α-cristobalite SiO₂(101) surface with 4.9 single silanol groups per nm², C atom (in CH3Cl3Ta; bonded to 3 H and Ta) of the adsorbed product of the step O-TaCl4* + AlMe3 → O-TaMeCl3* + AlMe2Cl (earlier: TaCl5 binds at O-H and loses Cl as HCl), surface concentration Γ = 0.61 nm⁻²
functional: r2SCAN+rVV10
remark: the product may have lower forms
C-H bond distance: 1.09 angstrom
C-Ta bond distance: 2.11 angstrom
height h above the top non-H atom of the adsorbate-free slab: 2.7 angstrom